DD-PBE0 on HSE06 geometries predicts that the F(O)–Ti(Zr) center in m-ZrO₂ (charge 0, spin 1/2, on the O site with 3 Zr at a mean 2.09 Å, about C1 symmetry, nucleus: F with 1 Ti at 2.14 Å and 2 Zr at 2.18 to 2.28 Å, part of the defect, 2.14 Å from the atom with the most spin) has an a_iso(¹⁹F) of -7.70 MHz, an axial component b of the fluorine-19 hyperfine interaction (A∥ = a_iso + 2b) of 10.9 MHz and a spin density integrated over the atom's Voronoi cell of 0.014 electrons.
r2SCAN meta-GGA predicts that Re diffusion via vacancies in IrSi [Pnma] (on Ir's site, paired with a vacancy of Ir, axes b < a < c) (remark: this method missed its lab check) has an extrinsic diffusion activation energy (fixed vacancy concentration) of 2.94 eV.
r2SCAN meta-GGA gives Mg-doped polar orthorhombic Hf₀.₅Zr₀.₅O₂ (Pca2₁) with Mg on 3.12% of cation sites and charge-compensating vacancies on 1.56% of O sites ((001) film at +1% biaxial strain, one quasi-random Zr16Hf15MgO63 cell, uniform polarization reversal with the polar and spacer layers swapping roles) (remark: the same calculation in r2SCAN+rVV10 missed its lab check; real films switch at far lower fields) an ideal coercive field from the steepest point of the switching energy profile, forward of 25.8 MV/cm and an intrinsic switching field from the maximum slope of the energy path, backward of 30.2 MV/cm.
LAK ΔSCF on r2SCAN geometries predicts that an In atom (neighbours O at 2.07, 2.13, 2.17, 2.18, 2.33 and 2.45 Å; nearest metal Ga at 3.00 Å; 3.94 Å from the defect) at interstitial H (charge +1; as a hydroxyl; nearest metals Ga at 2.3 Å, Ga at 2.6 Å, In at 2.7 Å, Zn at 3.2 Å and In at 3.2 Å) in a-InGaZnO (In:Ga:Zn = 4:1:1) (remark: not checked against measurements; a learned potential made the glass; without the cell's charged background, about 0.2 eV higher per unit of positive charge) has an In 3d core-level binding energy shift relative to the In average in the defect-free film of 0.30 eV.
rev-vdW-DF2 predicts that CCHCHCCHC(ads) → CCHCHC(ads) + CHC(ads) on mixed-terminated (Al/Ru) RuAl(110) (remark: not checked against measurements) has a surface reaction energy ΔE, each adsorbate in its own cell of -0.06 eV.
r2SCAN meta-GGA predicts that a Si dangling bond (Si_3≡Si•) with added F near the HfSiO₄/Si(001) interface (0.6 Å into the Si from interface 2, the lower (001) face of Si against HfSiO4) (remark: one site in one model; the site was built around H, so may be tight; a lower structure may be missing; not checked against measurements) has a passivation reaction energy referenced to molecular F₂ (EF at Si mid-gap, negative = exothermic) of -4.93 eV and an energy of passivation by HF with elimination of 1/2 H₂ (EF midway between the Si VBM and CBM, negative if exothermic) of -2.11 eV.
ωB97X-D3(BJ) predicts that gaseous As(NH2)(OtBu)2⁺ (doublet, cation of: aminobis(tert-butoxy)arsine) has an As–N interatomic distance of 1.784 Å, a shortest centre–ligand As–O bond distance of 1.700 Å, a center-to-ligand d_max(As–O) of 1.721 Å, a smallest N–As–O bond angle of 99 degrees, a widest N–As–O angle of 108 degrees and a θ(O–As–O) of 108 degrees.
DFT (PBEsol) predicts that the band of the rock of CH3 bonded to C (mixed with the twist of CH2 bonded to C and Zn; the higher in wavenumber of 2 such; one mode per cell) at the reacting site before the step O-H* + O-ZnEt* → (O)2Zn* + C2H6 (earlier: ZnEt2 binds at O-H and loses Et as C2H6) on amorphous InGaZnO₄ slab bearing 6.9 OH per square nanometer of surface (1.2 nm² cell) (remark: not checked against measurements; one small patch, and a learned potential made the glass) has a per-cell infrared absorption intensity for light polarized normal to the surface of 0.0 km/mol.
rev-vdW-DF2//r2SCAN+rVV10 predicts that the reaction O-H* + MgCp2 → O-Mg(C5H5)* + CpH (first ligand exchange) on anatase TiO₂(001) ALD starting surface with 4.7 terminal hydroxyls (OH) per nm² (1.28 nm² cell) (remark: not checked against measurements; a structure isn't fully relaxed) has an adsorption energy before reaction, E(adsorbed) − E(separated) of -0.88 eV.
r2SCAN+rVV10//rev-vdW-DF2 gives OH_ads → H_ads + O_ads on O-precovered Ir(211), with 9.1 × 10^14 O atoms/cm² already on the surface (1.09 nm² cell) (remark: the same calculation in rev-vdW-DF2 missed its lab check on clean surfaces' barriers; the layer rearranges into a lower form than its reference; the layer rearranges into a higher form than its reference, and a lower one may exist; the layer has a lower arrangement that the search missed; the search may have missed a lower arrangement of the layer) an activation barrier for the back reaction starting from separately adsorbed products of 0.75 eV.
r2SCAN+rVV10 gives the reaction OH* + HCOOH → O2CH* + H2O (surface group's replacement) on hydroxylated hexagonal-phase La₂O₃ (0001) (OH coverage = 10.0 nm⁻²) (1.20 nm² cell) (remark: not checked against measurements; the product isn't quite the equation's) a reaction energy ΔE, separated reactants → separated products of -0.93 eV, a reaction energy from separated reactants to adsorbed products, before desorption of -1.33 eV and a desorption energy E_des (gaseous product) of 0.41 eV.
r2SCAN ΔSCF gives a Zn atom (neighbours O at 1.99, 2.03, 2.04 and 2.21 Å; H at 1.66 Å; nearest metal In at 2.99 Å; 1.66 Å from the defect) at an O vacancy holding one H (charge -1; as H on metal; the missing O was bonded to 3 In and 1 Zn; nearest metals In at 1.6 Å, In at 2.0 Å, Zn at 2.1 Å, In at 2.7 Å and In at 3.4 Å) in a-InGaZnO (In:Ga:Zn = 5:1:3) (remark: not checked against measurements; a learned potential made the glass; it may ionize in a larger cell; metals trap two of the electrons, and in HSE06 such forms are almost never as stable as charge +1; without the cell's charged background, about 0.2 eV higher per unit of positive charge) a Zn 2p core-level binding energy shift relative to the Zn average in the defect-free film of -0.27 eV.